- Cl11Nb4Rb in #51: r2SCAN average Bader charge of Rb 0.90 e, average Bader charge of Nb 1.54 e, average Bader charge of Cl -0.64 e
- In12GaBi3 in P4/mmm: r2SCAN orbital-resolved DOS at EF for In 5s (eV⁻¹ per In atom) 0.14, orbital-resolved DOS at EF for In 5p (eV⁻¹ per In atom) 0.29, orbital-resolved DOS at EF for Ga 4s (eV⁻¹ per Ga atom) 0.066, orbital-resolved DOS at EF for Ga 4p (eV⁻¹ per Ga atom) 0.49, orbital-resolved DOS at EF for Bi 6s (eV⁻¹ per Bi atom) 0.055, orbital-resolved DOS at EF for Bi 6p (eV⁻¹ per Bi atom) 0.52
- La3RuSb in Pnma: r2SCAN+rVV10 lanthanum 5d occupation number per atom 2.1, La 5d-band center vs. EF (occupied states) -2.07 eV, lanthanum 4f occupation number per atom 0.2, La 4f-band center vs. EF (occupied states) -1.85 eV, ruthenium 4d occupation number per atom 7.3, Ru 4d-band center vs. EF (occupied states) -2.21 eV
- Ta2Cr3Ga in R-3m: r2SCAN modulus of rigidity 102 GPa, Young's modulus E 266 GPa, Poisson's ratio σ 0.31, density ρ 11.7 g cm⁻³, inverse volume compressibility 235 GPa, universal anisotropy index A^U 0.34